First-principles data

hexagonal YSeF (space group P6₃mc); SevenNet-0 (machine-learned potential); elastic constant C44: 9.12 GPa; Poisson's ratio (Hill average): 0.368; longitudinal speed of sound in a polycrystal: 4.051 km/s; transverse speed of sound in a polycrystal: 1.853 km/s; elastic Debye temperature: 223.4 K
tetragonal InAl₂P₂As (space group I4̄m2); HSE03; theoretical band gap: 2.02 eV
tetragonal CdAs₂ (space group I4₁22), -4.5% biaxial strain in the (110) plane; optPBE-vdW; volume: 25.0 Å³ per atom
trigonal SnCdS₂ (space group P3m1), on the lattice of SnHgS2; HSE06 (remark: doubtful: it relaxed to a cell whose proportions differ from the given one's by over 8%); lowest optical phonon at the zone centre (negative if imaginary): 15.41 cm⁻¹
tetragonal Ag₅Y (space group P4/mmm); r2SCAN+SOC; energy of formation: -0.10 eV per atom
γ''-NbNi₃ (space group I4/mmm), +1% uniaxial strain along [110]; PBEsol; density of states within about 0.2 eV of the Fermi level: 0.421 states/eV per atom; mean Fermi velocity: 4.002 10⁵ m/s; energy relative to the unstrained cell: 1.040 meV/atom; uniaxial stress, positive in tension: 2.704 GPa
tetragonal ZrRu₄Ga₃ (space group P4/mmm); PBEsol; volume: 14.2 Å³ per atom
tetragonal Be₄CdTe₅ (space group I4̄m2); HSE06; theoretical smallest direct gap: 2.557 eV
orthorhombic Ba₂SiS₄ (space group Ama2); r2SCAN; energy of formation: -1.86 eV per atom
K2RbOBr (space group P4/mmm); r2SCAN; theoretical band gap: 1.06 eV
hexagonal CuAuAl₂O₄ (space group P6̄m2), 1 + 1 superlattice; r2SCAN; mean electron mass: 0.72 electron masses
CuScSe2 (space group P3m1); PBEsol (remark: doubtful: it relaxed to a cell whose proportions differ from the given one's by over 8%); lowest optical phonon at the zone centre (negative if imaginary): 86.24 cm⁻¹
tetragonal Ti₃Zn₂Ga (space group P4/mmm); r2SCAN+SOC; density of states within about 0.2 eV of the Fermi level: 0.898 states/eV per atom
MnPdNi10 (space group C2/m); HSE06 (remark: doubtful: the cell isn't fully relaxed); theoretical band gap: 0.00 eV
tetragonal BeLi₂Br₄ (space group I4̄2m); PBEsol (remark: doubtful); hole mass (harmonic mean over directions): 2.322 m_e
cubic Mg₃GeN (space group Pm3̄m); LDA (VWN); density of states within about 0.2 eV of the Fermi level: 0.560 states/eV per atom
trigonal InGa₅N₆ (space group P3m1); PET-OMat-S+D3(BJ) (machine-learned potential); energy of formation: -0.48 eV per atom
monoclinic ordered Mg₀.₂₅Cd₀.₂₅Zn₀.₅Te (space group Cm); PBEsol+D3(BJ) (remark: doubtful: it includes the strain energy of another functional's geometry); energy of formation: -0.39 eV per atom
cubic WPdNi₄ (space group F4̄3m); optB88-vdW; volume: 12.1 Å³ per atom
tetragonal Mn₂AlGe (space group I4mm); HSE06; lowest optical phonon at the zone centre (negative if imaginary): 118.9 cm⁻¹
tetragonal Pb₂OSe (space group I4̄2d); HSE06; energy of formation: -0.55 eV per atom
orthorhombic KAu₂PSe₄ (space group I222); PBEsol; lowest optical phonon at the zone centre (negative if imaginary): 15.49 cm⁻¹
ZrNiCuSi2 (space group I-4m2); LDA; lowest optical phonon at the zone centre (negative if imaginary): 166.4 cm⁻¹
tetragonal Sc₂ZnGeN₄ (space group I4̄); r2SCAN; static permittivity: 11.7
BaMg2Ag4 (space group I4/mmm); r2SCAN+rVV10; volume: 21.9 Å³ per atom
tetragonal MgPt₂In (space group I4/mmm), -3% biaxial strain in the (001) plane; r2SCAN (remark: without LO-TO splitting); top optical phonon: 308 cm⁻¹
orthorhombic Zr₂TaN₃ (space group Immm); r2SCAN+D3(BJ); density of states within about 0.2 eV of the Fermi level: 0.337 states/eV per atom
Sn3Ge8Pb (space group P3m1), -2.25% biaxial strain in the (11-20) plane; r2SCAN; strain normal to the (11-20) plane: 1.240 %
rhombohedral Ag₂TlBiCl₆ (space group R3), +3% biaxial strain in the (0001) plane; r2SCAN; energy relative to the unstrained cell: 4.239 meV/atom; mean in-plane stress, positive in tension: 0.815 GPa
cubic Cs₃SO₄H (space group P4̄3m); mBJ; theoretical band gap: 5.56 eV
CuGa3P2Se2 (space group P-4m2); PBEsol; theoretical smallest direct gap: 0.450 eV
trigonal ordered Al₀.₂₅In₀.₃₇₅Ga₀.₃₇₅N (space group P3m1); HSE06 (remark: without LO-TO splitting); top optical phonon: 824 cm⁻¹